With r²SCAN+rVV10, we obtain for a Sb_Mn center in In₂MnGeO₆ (No. 146) (1/4 substitution) (remark: doubtful: the moment doesn't fit the electron count, so bands are partly filled on this k-mesh) a net spin magnetisation per cell of 15.01 μ_B and a maximum spin magnetic moment on a single atom of 4.285 μ_B.
With DFT (r2SCAN), we obtain for a V_Re⁰ center in nickel(II) perrhenate (No. 164) (calculated in a cell of 33 atoms) a net spin magnetisation per cell of 7 μ_B and a maximum spin magnetic moment on a single atom of 1.710 μ_B.